- Ni3Pt5Pd6Al2 (C2): HSEsol near-E_F spin polarization -31.18 %, maximum local spin moment 1.329 Bohr magnetons
- Ni₂AuZn, slab cut parallel to the (100) plane, thickness ≈ 8 Å, indices referred to the ordered cell, Pt substituted for the outermost Au: HSE near-E_F spin polarization 11.42 %, maximum local spin moment 0.998 Bohr magnetons
- VMo2S4 (P-1), Ti substituting for V, 1 in 4: r²SCAN near-E_F spin polarization -13.69 %, total spin moment per cell 1.011 Bohr magnetons, maximum local spin moment 2.068 Bohr magnetons
- TaNbMoMn (P4mm), (110) surface, 6.6 Å film: GGA-PBEsol (remark: doubtful) near-E_F spin polarization -11.70 %
- trigonal EuMg₂Sb₂ (P3̄m1), yttrium substitutional on europium, 1 out of 6: GGA-PBEsol near-E_F spin polarization 87.74 %, total spin moment per cell 35.38 Bohr magnetons, maximum local spin moment 6.851 Bohr magnetons
- MnGaSn, slab cut parallel to the (001) plane, thickness of about 12 Å, with substitution of the outermost Sn by Zn: HISS (remark: doubtful) near-E_F spin polarization 2.04 %
- orthorhombic CoNi₃Al₃ (Imm2), (1 0 0)-oriented surface, d_slab = 6.6 Å: r²SCAN+rVV10 near-E_F spin polarization -32.95 %, maximum local spin moment 1.889 Bohr magnetons
- rhombohedral Mn₃Fe₄ (R3m), ruthenium substitutional on iron (site 1 of 4), 25% Ru doping: GGA-PBEsol (remark: not the ground state; doubtful) near-E_F spin polarization 1.47 %, total spin moment per cell 1.283 Bohr magnetons, maximum local spin moment 1.015 Bohr magnetons
- Nb4O5 (P42/nmc), Fe substituting for Nb, 1 in 16: mBEEF near-E_F spin polarization -0.75 %, total spin moment per cell 1.178 Bohr magnetons, maximum local spin moment 3.272 Bohr magnetons
- SrMoF6 (I4/m), (110) surface, 4.3 Å film: GGA-PBEsol near-E_F spin polarization 100 %, maximum local spin moment 1.647 Bohr magnetons
- trigonal NbMoSeTe₃ (P3m1): r²SCAN+rVV10 near-E_F spin polarization -20.68 %, maximum local spin moment 0.577 Bohr magnetons
- monoclinic TlFeS₂ (C2/m), neutral native thallium interstitial, 32-atom simulation cell: r²SCAN+rVV10 near-E_F spin polarization 81.29 %, total spin moment per cell 25 Bohr magnetons, maximum local spin moment 2.779 Bohr magnetons
- tetragonal CrIr (P4/mmm), (1 1 0)-oriented surface, d_slab = 5.6 Å: TASK (remark: doubtful: the run may have ended in a false, metastable or unconverged electronic or spin state) near-E_F spin polarization 48.50 %, maximum local spin moment 3.734 Bohr magnetons
- tetragonal HfFeGe (P4/nmm), neutral antisite iron on the germanium sublattice, 24-atom simulation cell: GGA-PBEsol near-E_F spin polarization -12.80 %, total spin moment per cell 2.974 Bohr magnetons, maximum local spin moment 1.243 Bohr magnetons
- Ba3ScFe2O9 (P-3m1): r²SCAN (remark: doubtful) near-E_F spin polarization 54.53 %
- hexagonal EuCdSn (P6₃mc), magnesium substitutional on tin, 1 out of 12: GGA-PBEsol near-E_F spin polarization 91.59 %, total spin moment per cell 83.63 Bohr magnetons, maximum local spin moment 6.855 Bohr magnetons
- hexagonal Ni₆ZnSn (P6̄m2), silver substitutional on nickel (site 2 of 2), 1 out of 18: v2-sregTM (remark: doubtful) near-E_F spin polarization -22.58 %, total spin moment per cell 2.732 Bohr magnetons
- Cu2Sb-type MnAlGe (P4/nmm), (100) surface, 7.7 Å film: GGA-PBEsol near-E_F spin polarization -10.80 %, maximum local spin moment 2.592 Bohr magnetons
- tetragonal Fe₂AgAl₃ (P4/mmm), (1 1 0)-oriented surface, d_slab = 8.1 Å: GGA-PBEsol (remark: doubtful) near-E_F spin polarization -52.19 %
- cubic TbAgCu₄ (F4̄3m), platinum substitutional on silver, 1 out of 4: GGA-PBEsol near-E_F spin polarization -68.87 %, total spin moment per cell 24.01 Bohr magnetons, maximum local spin moment 5.949 Bohr magnetons
- cubic MnFe₂Si (Fm3̄m): AM05 (remark: doubtful: the average over energy may be far from the value at the Fermi level itself, and can even change the other way) near-E_F spin polarization 82.40 %
- BaCaZn, slab cut parallel to the (110) plane, thickness of about 11 Å, with substitution of the outermost Ba by Eu: GGA-PBEsol near-E_F spin polarization 9.37 %, maximum local spin moment 6.952 Bohr magnetons
- rhombohedral Y₂Co₃Ge (R3̄m), neutral antisite cobalt on the yttrium sublattice, 24-atom simulation cell: GGA-PBEsol near-E_F spin polarization -8.72 %, total spin moment per cell 1.524 Bohr magnetons, maximum local spin moment 1.195 Bohr magnetons
- Heusler FeCo₂Ge: r²SCAN (remark: doubtful) near-E_F spin polarization 23.89 %
- rhombohedral BiNiF₆ (R3̄): HSE12s (remark: doubtful) near-E_F spin polarization -90.46 %
- rhombohedral MnCo₄Ga₃ (R3̄m): GGA-PBEsol (remark: doubtful: the average over energy may be far from the value at the Fermi level itself, and can even change the other way) near-E_F spin polarization 32.80 %
- cubic HfFePtAl (F4̄3m), (1 1 0)-oriented surface, d_slab = 6.6 Å: r²SCAN near-E_F spin polarization -29.56 %, maximum local spin moment 2.689 Bohr magnetons
- orthorhombic Pt₅NiCu₆ (Immm), (0 0 1)-oriented surface, d_slab = 5.7 Å: GGA-PBEsol near-E_F spin polarization -29.81 %, maximum local spin moment 0.606 Bohr magnetons
- tetragonal Co₈Fe₄Si₃Ge (P4/mmm): MS-PBEl (remark: doubtful) near-E_F spin polarization -29.83 %
- rhombohedral Sc₂Co₃Al (R3̄m), neutral aluminum vacancy, 24-atom simulation cell: r²SCAN near-E_F spin polarization -31.14 %, total spin moment per cell 11.64 Bohr magnetons, maximum local spin moment 1.533 Bohr magnetons
- full-Heusler MnCo₂Si, scandium substitutional on cobalt, 1 out of 16: r²SCAN (remark: doubtful: the average over energy may be far from the value at the Fermi level itself, and can even change the other way) near-E_F spin polarization 78.90 %
- tetragonal Mn₂NiAl₃ (P4/mmm), (1 1 0)-oriented surface, d_slab = 5.9 Å: GGA-PBEsol (remark: doubtful) near-E_F spin polarization -21.94 %